DFT results

Ti2InAl in P4/mmm
functional: r2SCAN meta-GGA
slope of ln(magnetic moment) vs. ln(volume): 11.4
bulk modulus (K): 107 GPa

Ti2NiRh2CuAl2 in P-4m2
functional: r2SCAN meta-GGA
Ti 3d PDOS at E$_F$ (states/eV/Ti atom): 0.77
Ni 3d PDOS at E$_F$ (states/eV/Ni atom): 0.20
Rh 4d PDOS at E$_F$ (states/eV/Rh atom): 0.28
Cu 3d PDOS at E$_F$ (states/eV/Cu atom): 0.24
Al 3p PDOS at E$_F$ (states/eV/Al atom): 0.25

Ag1 Pd4 Te8 in F$\bar{4}$3m
functional: r2SCAN+rVV10
reflectance (λ = 450 nm): 51 %
reflectance (λ = 550 nm): 53 %
reflectance (λ = 633 nm): 49 %
reflectance (λ = 650 nm): 50 %

B4 Fe4 Nd1 in P4$_2$/n
functional: r2SCAN meta-GGA
mean net atomic charge of Nd from Bader analysis: 1.61 e
mean net atomic charge of Fe from Bader analysis: 0.28 e
mean net atomic charge of B from Bader analysis: -0.68 e

Ag2 Se2 Sn1 in C2/c
functional: r2SCAN+rVV10
shortest Ag–Se distance: 2.54 Å
shortest Sn–Se distance: 2.86 Å

Bi2 Ga1 In6 in Amm2
functional: r2SCAN+rVV10
imaginary part of the dielectric constant due to interband transitions at 0.5 eV: 155
imaginary part of the dielectric constant due to interband transitions at 0.75 eV: 105
imaginary part of the dielectric constant due to interband transitions at 1 eV: 76
imaginary part of the dielectric constant due to interband transitions at 1.25 eV: 60
imaginary part of the dielectric constant due to interband transitions at 1.5 eV: 52
imaginary part of the dielectric constant due to interband transitions at 2 eV: 32

NbICl3 in Immm
functional: r2SCAN+rVV10
shortest Nb–Cl distance: 2.32 Å
shortest Nb–I distance: 2.75 Å

Ni1 Rh2 Si1 in Fm$\bar{3}$m
functional: r2SCAN meta-GGA
reflectance (λ = 450 nm): 54 %
reflectance (λ = 550 nm): 55 %
reflectance (λ = 633 nm): 55 %
reflectance (λ = 650 nm): 55 %